When zircon-type LuO4V is calculated with DFT (PBEsol), the polycrystalline shear modulus in the Voigt-Reuss-Hill approximation is 54.87 GPa, the Hill-averaged Young's modulus is 146.4 GPa, the elastic constant C11 is 268.3 GPa, the elastic constant C12 is 56.06 GPa and the elastic constant C13 is 92.76 GPa. We ran DFT (PBE) on In2Ni [I4/mcm] (remark: doubtful) and found that its DOS within ~0.2 eV of E_F is 0.462 states/eV per atom. When LiNa2O6Rh3 [C2/m] is calculated with rSCAN (remark: doubtful: it includes the strain energy of another functional's geometry), the excess enthalpy over a mechanical mixture of R-3m NaRhO2 and R-3m LiRhO2 is 13.65 meV per atom. When ordered Mg0.5Zn0.5Se [P3m1] is calculated with DFT (PBE), the conduction-band effective mass is 0.13 m_0.